Computed values

## Co substitutional at the W site of freestanding single-layer 2H-WS2
dielectric-dependent range-separated hybrid r2SCAN results
most stable charge with Fermi level in mid gap: 0.00 e
highest stable charge: 1 e
lowest stable charge: -2 e

## monoclinic HfO2 [P2_1/c, monoclinic], Al substituting for Hf, 1E20 defects/cc, defect charge -1, free-carrier scattering off
r2SCAN + T-matrix and Boltzmann transport results
remark: this method missed its lab check on dopants that give free carriers; the host's anharmonic force constants fit less well than usual
mean phonon-defect scattering rate from the mass change alone (1.5 THz): 0.73 ns⁻¹
mean phonon-defect scattering rate from the mass change alone (2 THz): 2.2 ns⁻¹
mean phonon-defect scattering rate from the mass change alone (3 THz): 13 ns⁻¹
mean phonon-defect scattering rate from the mass change alone (4 THz): 37 ns⁻¹
mean phonon-defect scattering rate from the mass change alone (6 THz): 51 ns⁻¹
mean phonon-defect scattering rate from the mass change alone (8 THz): 19 ns⁻¹

## CoSi2(111) slab with one Sn atom substituted at the Co site 3.8 Å below its Si-terminated surface
rev-vdW-DF2 results
remark: this method missed its lab check on pure metals; the thin clean slab is slightly more stable with its upper planes slid; metastable, as a structure with a displaced host atom lies lower
substitution energy (Sn taken from solid α-Sn, Co returned to ferromagnetic solid Co): 3.82 eV

## the aqueous cleavage of the Si-O bond of Si(OH)2F-OSiH3 (a cluster model of SiO2) by acid hydrolysis with H3O⁺, 1 further explicit water, etchant at 1 mol/L, associative path
r2SCAN-D4/SMD//B3LYP-D4 results
remark: this method missed its lab check; with so few waters the separated reactants lie too high, so the etchant seems too reactive
Gibbs energy of the reactant complex relative to the separated reactants (25 °C): 24.3 kJ/mol
Gibbs energy of the intermediate relative to the separated reactants (adduct, 25 °C): 79.0 kJ/mol
Gibbs energy of the product complex relative to the separated reactants (25 °C): 50.1 kJ/mol

## atomic N adlayer on Ir(111), in-plane cell area 1.03 nm²
r2SCAN+rVV10//rev-vdW-DF2 results
mean formation energy per adsorbate (13.6 per nm², against N2(g)): 0.65 eV
mean formation energy per adsorbate (15.5 per nm², against N2(g)): 0.79 eV

## an N dangling bond (backed by two Si) near the interface of Si2N2O on Si(001), 4.6 Å into the amorphous Si2N2O from interface 1, Fermi level at the VBM of Si, against H2 molecules
HISS results
remark: one site in one model; not checked against measurements
formation energy from the H-passivated site (charge 0): 2.43 eV
formation energy from the H-passivated site (charge -1): 2.38 eV

## reaction AlCpI* → AlI* + (Cp)* on Al-terminated Al3Ti(110)
harmonic transition-state theory on RPBE//rev-vdW-DF2 results
log10 of the forward rate constant in s⁻¹ (200 °C): 6.9
log10 of the forward rate constant in s⁻¹ (300 °C): 7.9
log10 of the forward rate constant in s⁻¹ (400 °C): 8.7
log10 of the backward rate constant in s⁻¹ (300 °C, per site at unit coverages): 9.4

## Si(111), with one H on each top Si atom, Mo atom (in Cl2HMoO2; bonded to 2 O, H and 2 Cl, and to Si of the surface) of reacted MoO2Cl2 (split into Cl2MoO (on H and Si) and O (on Si)), coverage 0.87 per nm²
r2SCAN on r2SCAN+rVV10 geometries results
remark: other products may be lower; less sure, as electrons probably drifted into a level that the hole pulls down
Bader charge of Mo (with the core hole, counting its charge): 1.61 e
adsorbate's gain of Bader electrons with the core hole (which overstates the charge transfer): 0.54

## alpha-Ga2O3 [R-3c, rhombohedral], Ge substituting for Ga
DFT-r2SCAN results
Bader charge of the Ge atom (defect charge +1): 2.52 e

## the reaction SiBr2Cl2* → SiBr2Cl* + Cl* on Si-terminated NbSi2(10-12)
r2SCAN+rVV10//rev-vdW-DF2 results
remark: not checked against measurements
reaction energy (each species adsorbed separately): -1.29 eV

## Al(CH3)3* on Al-terminated θ-CuAl2(001) precovered by CH3* at 6.8 nm⁻², in-plane cell area 1.46 nm²
rev-vdW-DF2 results
remark: the surface itself rearranges
longest Al-C bond length within the adsorbate: 1.99 Å

## the reaction Mo((CH3)3CNH)N* + H* → MoN* + (CH3)3CNH2* on Mo/N-terminated β-Mo2N(001)
rev-vdW-DF2 results
remark: this method puts whole depositions too far uphill
reaction energy (each species adsorbed separately): 0.85 eV

## amorphous oxide with a metal composition of In:Ga:Zn = 10:1:1, Zn atom (bonded to 4 O; 2.93 Å from the defect) at interstitial H (charge -1; as a hydroxyl; nearest metals In at 2.5 Å, In at 2.8 Å, In at 2.8 Å, Ga at 2.8 Å and Zn at 2.9 Å)
DFT-r2SCAN results
remark: not checked against measurements; a learned potential made the glass; it may ionize in a larger cell; metals trap two of the electrons, and in HSE06 such forms are almost never as stable as charge +1; includes a lasting rearrangement of the glass; without the cell's charged background, about 0.2 eV higher per unit of positive charge; with the core hole its sign may differ
initial-state Zn 1s binding-energy shift (relative to its element's mean in the defect-free film): 0.06 eV
initial-state Zn 1s binding-energy shift (relative to the same atom without the defect): 0.06 eV

## Ca-substituted perovskite SrTiO3 (4 Ca on Sr sites per 8 formula units), one quasi-random cell, (001) film at +1% biaxial strain, space group Pm, pseudocubic axes a ≤ b, single domain at 0 K and fixed strain
DFT (LDA) results
remark: the same calculation in r2SCAN+rVV10 missed its lab check; the perovskite cell's tilts and polarity may come from its cation order; for one orientation of the dopants; the cell is polar, so this may be a frozen ferroelectric's response; omits the quantum motion that keeps real SrTiO3 non-polar
permittivity between fields of ±1 MV/cm (normal to the film): 83.2
polarization induced by 1 MV/cm (normal to the film): 7.28 μC/cm²
energy density stored at 1 MV/cm (normal to the film): 3.63 J/cm³

## [Ge(OH)4](aq) + H3PO4 ⇌ [Ge(H2PO4)(OH)3(H2O)](aq), ligand, in any protonation state: phosphate
r2SCAN-D4/SMD//B3LYP-D4 with no outer waters results
remark: not checked against measurements, and ωB97M-V/SMD's mean absolute error on binding constants is 8.1 log units
log10 of the equilibrium constant at 25 °C: -1.1

## gas-phase dissociative electron attachment e⁻ + CuCl(thf) → Cu(thf) + Cl⁻, thf: tetrahydrofuran
PBE0-D3(BJ)//ωB97X-D3(BJ) results
remark: not checked against measurements
thermochemical threshold energy at 0 K: 1.24 eV

## reaction SiH* → H* + Si* on Si-terminated MnP-type RhSi(011) (axes b < a < c)
harmonic transition-state theory on rev-vdW-DF2 results
remark: this method missed its lab check on barriers
log10 of the forward rate constant in s⁻¹ (200 °C): 9.7
log10 of the forward rate constant in s⁻¹ (300 °C): 10.3
log10 of the forward rate constant in s⁻¹ (400 °C): 10.7
log10 of the backward rate constant in s⁻¹ (300 °C, per site at unit coverages): 8.4

## H_O (one H on an O site) in amorphous In2O3, In–H–In bridge in charge state +1, bonds of 1.83 and 2.20 Å, min. H···O separation 2.83 Å
DFT-r2SCAN results
remark: a learned potential made the glass; this method's wavenumbers just missed their lab check
highest harmonic wavenumber of H: 1432 cm-1
Bader charge of H: -0.42 e

## beta-Si3N4 [P63/m], Al on Si's site next to interstitial H, charge 0, atom: N with 1 H at 1.06 Å, 2 Si at 1.78 Å and 1 Al at 1.92 Å, 1.1 Å from the defect
r2SCAN ΔSCF results
remark: such values missed their lab check
core-level N 1s binding-energy shift (relative to the same site in the perfect crystal): 1.17 eV
core-level N 1s binding-energy shift (relative to the mean over N's sites in the perfect crystal): 0.87 eV
initial-state part of the N 1s shift (relative to the same site in the perfect crystal): 1.03 eV
final-state (screening) part of the N 1s shift (relative to the same site in the perfect crystal): 0.14 eV

## gas-phase dissociative ionization e⁻ + NbMe → Nb⁺ + CH3 + 2 e⁻
B2GP-PLYP-D3(BJ)//ωB97X-D3(BJ) results
remark: not checked against measurements; an atom's spin-orbit lowering may be too small
thermochemical threshold energy at 0 K: 9.22 eV

## monoclinic ZrO2(-111), hydroxylated (4.5 bridging OH per nm²), reaction O-H* + MoCl5 → O-MoCl4* + HCl at a full inhibitor layer of bis(dimethylamino)dimethylsilane (bound by SiMe2(NMe2)2 + H* → SiC4H12N* + C2H7N; 2.3 per nm²), less one molecule per cell,, A = 1.33 nm² per cell
ωB97M-V//r2SCAN+rVV10 results
remark: not checked against measurements
transition-state energy (relative to the separated reactants): -2.01 eV
activation barrier (from the adsorbed state): 1.94 eV
reaction energy (from the separated reactants to the adsorbed products): -3.60 eV
reaction energy (from the separated reactants to the separated products): -3.27 eV

## pseudomorphic Al on Rh(111), 3 monolayers
r2SCAN+rVV10 results
remark: the slab's magnetism may be an artefact
work function: 4.05 eV
shortest distance from the first layer to substrate Rh: 2.51 Å
magnitude of the top layer's Hirshfeld spin moment per atom: 0.00 μB

## α-quartz GeO2, N substituting for O, charge 0, spin 1/2, about C1 symmetry, nucleus: Ge with 3 O at 1.74 to 1.75 Å and 1 N at 1.82 Å, 1.82 Å from the atom with the most spin, mean of 2 alike
r2SCAN on HSE06 geometries results
remark: the isotropic part lacks core polarization
isotropic ⁷³Ge hyperfine coupling a: 22.1 MHz
axial ⁷³Ge hyperfine coupling b (A∥ = a + 2b): -0.55 MHz

## heterostructure of SiO2 on 4H-SiC with (11-20) substrate orientation, interstitial C (charge +2; 0.7 Å into the amorphous SiO2 from the interface; nearest its centre are C at 0.0 Å, O at 1.1 Å and C at 1.4 Å) in a stack
PBEsol on HSE06 geometries results
remark: atoms' shifts narrowly missed their lab check; one small model of the interface; atoms move off their sites
initial-state Si 2p binding-energy shift caused by the defect (one atom 3.7 Å from the defect's centre): 1.12 eV
initial-state C 1s binding-energy shift caused by the defect (one atom 3.7 Å from the defect's centre): 0.96 eV